DFT results

Q: What does DFT (r2SCAN) give for YMgB<sub>14</sub> (Imma)?
A: The Fermi-level density of states is 0.11 per eV per atom.

Task: estimate the DFT (r2SCAN) result for La<sub>2</sub>Rh<sub>3</sub>CuSn<sub>4</sub> (P-4m2).
Answer: Fermi-level density of states 0.67 per eV per atom

Q: What does DFT (r2SCAN) give for LaMg<sub>4</sub>Ga<sub>2</sub> (Cmmm)?
A: The Fermi-level density of states is 0.42 per eV per atom.

Q: What does r2SCAN+rVV10 give for AgAsSe (Pnma)?
A: The Fermi-level density of states is 0.076 per eV per atom.

Task: estimate the DFT (r2SCAN) result for Ag<sub>2</sub>CuS<sub>2</sub> (Immm).
Answer: Fermi-level density of states 0.35 per eV per atom

Task: estimate the DFT (r2SCAN) result for AuBe (P2<sub>1</sub>3).
Answer: Fermi-level density of states 0.27 per eV per atom

Q: What does DFT (r2SCAN) give for Ti<sub>7</sub>Rh<sub>4</sub>Ir<sub>2</sub>B<sub>8</sub> (Pm)?
A: The Fermi-level density of states is 0.38 per eV per atom.

Task: estimate the DFT (r2SCAN) result for NbW<sub>3</sub> (Fm-3m).
Answer: Fermi-level density of states 0.42 per eV per atom

Q: What does DFT (r2SCAN) give for EuHg (Pm-3m)?
A: The Fermi-level density of states is 0.69 per eV per atom.

Q: What does DFT (r2SCAN) give for WCr (Pm-3m)?
A: The Fermi-level density of states is 0.47 per eV per atom.

Q: What does DFT (r2SCAN) give for Ba2ScTeO6 (No. 225)?
A: The Fermi-level density of states is 0.29 per eV per atom.

Task: estimate the DFT (r2SCAN) result for Fe3W4N8 (C2/m).
Answer: Fermi-level density of states 0.27 per eV per atom

Q: What does r2SCAN+rVV10 give for Y<sub>4</sub>RhTe<sub>3</sub> (P2/c)?
A: The Fermi-level density of states is 0.56 per eV per atom.

Task: estimate the DFT (r2SCAN) result for Hf<sub>5</sub>Nb (P-62m).
Answer: Fermi-level density of states 1.12 per eV per atom

Task: estimate the DFT (r2SCAN) result for Ti4AgN2 (No. 63).
Answer: Fermi-level density of states 0.44 per eV per atom

Task: estimate the DFT (r2SCAN) result for Heusler Ru2TaGa (Fm-3m).
Answer: Fermi-level density of states 0.016 per eV per atom

Task: estimate the DFT (r2SCAN) result for SrPdAgIn (R3m).
Answer: Fermi-level density of states 0.46 per eV per atom

Q: What does DFT (r2SCAN) give for CaMgRh (P-62m)?
A: The Fermi-level density of states is 0.41 per eV per atom.

Q: What does DFT (r2SCAN) give for YTiB4 (No. 191)?
A: The Fermi-level density of states is 0.24 per eV per atom.

Q: What does DFT (r2SCAN) give for HfTi<sub>3</sub>Sb<sub>2</sub> (Pmc2<sub>1</sub>)?
A: The Fermi-level density of states is 0.68 per eV per atom.

Q: What does DFT (r2SCAN) give for RhIr<sub>2</sub>Al<sub>8</sub> (Immm)?
A: The Fermi-level density of states is 0.22 per eV per atom.

Q: What does DFT (r2SCAN) give for MgGa<sub>5</sub>Al (P4/mmm)?
A: The Fermi-level density of states is 0.32 per eV per atom.

Task: estimate the DFT (r2SCAN) result for Ag<sub>3</sub>Au<sub>4</sub>In<sub>2</sub> (C2/m).
Answer: Fermi-level density of states 0.29 per eV per atom

Q: What does DFT (r2SCAN) give for U<sub>3</sub>Ni<sub>3</sub>Sn<sub>4</sub> (I-43d)?
A: The Fermi-level density of states is 0.95 per eV per atom.